With r²SCAN, we obtain for LaNiN3 [C2/m] an elastic constant (C44) of 13.9 GPa, an elastic constant (C55) of 15.6 GPa, an elastic constant (C66) of 13.5 GPa, an elastic constant (C15) of -4.1 GPa, an elastic constant (C25) of -4.2 GPa and an elastic constant (C35) of -12.4 GPa.